Q: What does r2SCAN meta-GGA give for Cu4PdSc (F-43m)?
A: The enthalpy of formation is -0.35 eV/atom.

Q: What does r2SCAN meta-GGA give for La6N5 (C2/m)?
A: The enthalpy of formation is -1.41 eV/atom.

Task: estimate the vdW-DF3-opt2 result for CuRhBa2 (P63/mmc).
Answer: enthalpy of formation -0.21 eV/atom

Q: What does r2SCAN meta-GGA give for Ga2Ti2O7 (P21/c)?
A: The enthalpy of formation is -2.67 eV/atom.

Task: estimate the r2SCAN meta-GGA result for GaNiV2 (F-43m).
Answer: enthalpy of formation -0.14 eV/atom

Q: What does r2SCAN meta-GGA give for TlTi2C (P63/mmc)?
A: The enthalpy of formation is -0.68 eV/atom.

Q: What does r2SCAN meta-GGA give for PbSc4Se3 (I4/mmm)?
A: The enthalpy of formation is -1.48 eV/atom.

Q: What does r2SCAN meta-GGA give for SnZn2Se4 (I-42m)?
A: The enthalpy of formation is -0.65 eV/atom.

Q: What does r2SCAN meta-GGA give for Cu2LuO4 (I41/a)?
A: The enthalpy of formation is -1.88 eV/atom.

Q: What does r2SCAN+rVV10 give for ZnSbAs (R3m)?
A: The enthalpy of formation is 0.15 eV/atom.

Task: estimate the r2SCAN+D4 result for AlCuGeS4 (I-4).
Answer: enthalpy of formation -0.73 eV/atom

Q: What does r2SCAN+rVV10 give for TiLi2Cl6 (P-31m)?
A: The enthalpy of formation is -2.00 eV/atom.